First-principles data

At the r²SCAN level, Rb4CdSi2O7 (space group P-1, no. 2) shows an electron effective mass along a direction 19° from [111] of 0.50 m_0, an electron effective mass along a direction 17° from [1−11] of 0.57 m_0 and an electron effective mass along a direction 12° from [10−1] of 0.62 m_0.